compound; space group; theory; remark; result
SrPbTi2O6; P4mm; PBE+U; doubtful; direction-averaged hole mass m_h (harmonic mean) 1.488 m_e
VPd15Ga2Al2; P4/mmm; GGA-PBE; -; volume per atom 15 A^3/atom